Simulation summary

hybrid DFT (HSE06) predicts that interstitial O near the interface of SiO2 on 4H-SiC(1-100) (4.7 Å into the amorphous SiO2 from interface 2, bonded to 1 O + 1 Si at charge 0, bonded to 2 Si at charge -2) (remark: one site in one model; shallow levels aren't counted) has a stable charge state at the VBM of 4H-SiC of 0.00 e and a q(E$_F$ = E$_C$), 4H-SiC of -2 e.